Computed values

Ag2Br6Zr [R-3] by HSE06 → computed lowest direct bandgap 3.03 eV
B4InTi3 [R-3m] by r²SCAN → average volume per atom 11.2 Å3/atom
Mo2N4Tl [I-4] by r²SCAN → average volume per atom 20.9 Å3/atom
CGeTh3 [Cmcm] by r²SCAN → crystallographic density Dx 10.60 g/cm3, E_hull (compound itself excluded from the hull) 11 meV per atom, cohesive energy of the solid 6.42 eV atom⁻¹, total DOS at the Fermi energy 0.64 per eV per atom